First-principles data

elementary step acacH* → acac* + H* on the (111) surface of molybdenum, Hacac: acetylacetone (enol), acac: acetylacetonate by optB88-vdW//rev-vdW-DF2 (remark: the same calculation in rev-vdW-DF2 missed its lab check) => activation barrier relative to the adsorbed reactant 0.54 eV, transition-state energy referenced to the vapor-phase reactant -1.98 eV
surface reaction C$_2$H$_5$_ads → C$_2$H$_4$_ads + H_ads on single-crystal Ru(10-15) by RPBE//rev-vdW-DF2 => activation barrier relative to the adsorbed reactant 0.12 eV
SiHCl$_2$_ads → SiHCl_ads + Cl_ads on silicon-terminated NiSi$_2$(111) by RPBE//rev-vdW-DF2 => activation barrier relative to the adsorbed reactant 0.85 eV
the reaction Si(CH3)3(N(CH3)2)* → Si(CH3)2(N(CH3)2)* + CH3* on W(110) by rev-vdW-DF2 (remark: this method missed its lab check) => activation barrier relative to the adsorbed reactant 0.57 eV, transition-state energy referenced to the vapor-phase reactant -0.56 eV
elementary step Ir(CH$_3$C(O)CC(CH$_3$)O)(CO)$_2$* → Ir(CO)$_2$* + CH$_3$C(O)CC(CH$_3$)O* over the Ir(111) slab by optB88-vdW//rev-vdW-DF2 (remark: the same calculation in rev-vdW-DF2 missed its lab check) => activation barrier relative to the adsorbed reactant 0.34 eV
dissociation step *CCC → *C2 + *C on the (110) facet of IrAl terminated by both Al and Ir by rev-vdW-DF2 (remark: this method missed its lab check) => activation barrier relative to the adsorbed reactant 1.28 eV
surface reaction Mo(PF$_3$)$_6$_ads → Mo(PF$_3$)$_5$_ads + PF$_3$_ads on Mo$_3$Si(110), Si termination by r2SCAN+rVV10//rev-vdW-DF2 (remark: the same calculation in rev-vdW-DF2 missed its lab check) => activation barrier relative to the adsorbed reactant 1.45 eV, transition-state energy referenced to the vapor-phase reactant 0.80 eV
CH$_3$C(CH$_2$)OH* dissociation to CH$_3$C(CH)OH* + H* on the CoAl(110) surface exposing both Al and Co by r2SCAN+rVV10//rev-vdW-DF2 (remark: the same calculation in rev-vdW-DF2 missed its lab check; the slab's lower magnetic state isn't used) => activation barrier relative to the adsorbed reactant 0.23 eV, transition-state energy referenced to the vapor-phase reactant -1.65 eV
elementary step Al(N(CH$_3$)$_2$)(C$_2$H$_5$)$_2$* → N(CH$_3$)$_2$* + Al(C$_2$H$_5$)$_2$* on Al$_3$Ta(110) with Al termination by rev-vdW-DF2 (remark: this method missed its lab check) => activation barrier relative to the adsorbed reactant 0.81 eV, transition-state energy referenced to the vapor-phase reactant -1.29 eV
surface reaction C$_2$H$_5$_ads → C$_2$H$_4$_ads + H_ads on single-crystal Ni(111) by r2SCAN+rVV10//rev-vdW-DF2 (remark: the same calculation in rev-vdW-DF2 missed its lab check) => activation barrier relative to the adsorbed reactant 0.29 eV
N$_2$* → 2 N* on NH-precovered Rh(111) (4.0 NH/nm²), slab area 1.01 × 10⁻¹⁴ cm² per cell by RPBE//rev-vdW-DF2 => activation barrier relative to the adsorbed reactant 2.78 eV, reverse barrier height, E$_b$,rev, from products at infinite separation on the surface 2.59 eV, transition-state energy referenced to the vapor-phase reactant 2.69 eV, ΔE$_{TS}$ relative to the clean surface (gas-phase reference for both) 0.31 eV
reaction Co(iPr-amd)2* → Co(CH3CH(CH3)NC(CH2)NCH(CH3)CH3)(iPr-amd)* + H* on Si-terminated CoSi2(111), iPr-amd: N,N'-diisopropylacetamidinate by RPBE//rev-vdW-DF2 (remark: may be bound too weakly, as this method favours another spin; the reactant is unbound in this method, so this means little) => activation barrier relative to the adsorbed reactant 1.04 eV
SiH(CH$_3$)$_2$* dissociation into SiHCH$_3$* and CH$_3$* on Cu(111) by r2SCAN+rVV10//rev-vdW-DF2 (remark: the same calculation in rev-vdW-DF2 missed its lab check) => activation barrier relative to the adsorbed reactant 1.19 eV
reaction Al(CH3CH(CH2)CH3)2(iPr-amd)* → Al(CH3CH(CH2)CH3)(iPr-amd)* + CH3CH(CH2)CH3* on Al-terminated θ-CuAl2(001), iPr-amd: N,N'-diisopropylacetamidinate by rev-vdW-DF2 (remark: this method missed its lab check) => activation barrier relative to the adsorbed reactant 0.90 eV, transition-state energy referenced to the vapor-phase reactant -0.22 eV
reaction Al(CH3)(Cp)* → Al(CH3)* + (Cp)* on Al-terminated γ-TiAl(110) by optB88-vdW//rev-vdW-DF2 (remark: the same calculation in rev-vdW-DF2 missed its lab check) => activation barrier relative to the adsorbed reactant 0.28 eV
the reaction Al(CH3CH(CH2)CH3)F* → AlF* + CH3CH(CH2)CH3* on Al-terminated RuAl(100) by r2SCAN+rVV10//rev-vdW-DF2 (remark: the same calculation in rev-vdW-DF2 missed its lab check) => activation barrier relative to the adsorbed reactant 1.04 eV
splitting of chemisorbed SiFI2 into adsorbed SiI2 and a fluorine adatom on Si-terminated C54-type TiSi2(111) by r2SCAN+rVV10//rev-vdW-DF2 (remark: the same calculation in rev-vdW-DF2 missed its lab check) => activation barrier relative to the adsorbed reactant 0.59 eV
the reaction SiI2* → SiI* + I* on Si-terminated MnP-type RhSi(011) (axes b < a < c) by r2SCAN+rVV10//rev-vdW-DF2 (remark: the same calculation in rev-vdW-DF2 missed its lab check) => activation barrier relative to the adsorbed reactant 0.33 eV, transition-state energy referenced to the vapor-phase reactant -3.06 eV
SiF$_2$N(CH$_3$)$_2$* dissociation to SiFN(CH$_3$)$_2$* + F* on the CoSi(100) surface exposing both Co and Si by RPBE//rev-vdW-DF2 => activation barrier relative to the adsorbed reactant 1.17 eV
adsorbed-state dissociation Al(N(CH3)2)Cl2* → AlCl2* + N(CH3)2* on RhAl(110) terminated by both Al and Rh by rev-vdW-DF2 (remark: this method missed its lab check) => activation barrier relative to the adsorbed reactant 0.71 eV, transition-state energy referenced to the vapor-phase reactant -1.66 eV
loss of one H atom from adsorbed CH3CH2C(O)CCHCHCH to the Co(0001) surface, leaving CH3CH2C(O)CCHCHC* and H* by rev-vdW-DF2 (remark: this method missed its lab check) => activation barrier relative to the adsorbed reactant 0.46 eV
SiCl$_2$(ads) → SiCl(ads) + Cl(ads) on NiSi(010) (Ni/Si termination, b < a < c) by rev-vdW-DF2 (remark: this method missed its lab check; the surface itself rearranges) => activation barrier relative to the adsorbed reactant 0.41 eV, transition-state energy referenced to the vapor-phase reactant -2.24 eV
reaction Sc(CH3NC(CH3)NCH2)(Me-amd)* → Sc(Me-amd)* + CH3NC(CH3)NCH2* on Al/Sc-terminated Al3Sc(111), Me-amd: N,N'-dimethylacetamidinate by RPBE//rev-vdW-DF2 => activation barrier relative to the adsorbed reactant 1.40 eV
the reaction (CH3)3CN* → CH3C(CH2)(CH3)N* + H* on N-terminated ε-TaN(10-11) by r2SCAN+rVV10//rev-vdW-DF2 (remark: the same calculation in rev-vdW-DF2 missed its lab check) => activation barrier relative to the adsorbed reactant 1.16 eV